{"compound": "B4P2AsSb", "space_group": "No. 38", "method": "GFN1-xTB (tight binding)", "hole eff. mass (directional harmonic avg.) [m_0]": 0.199, "GH [GPa]": 113.7, "polycrystalline Young's modulus (Hill) [GPa]": 270.9, "isotropic Poisson ratio (VRH)": 0.191, "Vickers hardness HV from an empirical formula [GPa]": 17.17}
{"compound": "ordered In0.2Al0.8P", "space_group": "No. 44", "method": "AK13", "hole eff. mass (directional harmonic avg.) [m_0]": 0.585}
{"compound": "K2SrSnS4", "space_group": "No. 121", "method": "WC", "hole eff. mass (directional harmonic avg.) [m_0]": 1.473}
{"compound": "Sc2GeO5", "space_group": "No. 36", "method": "r²SCAN+rVV10", "hole eff. mass (directional harmonic avg.) [m_0]": 1.703}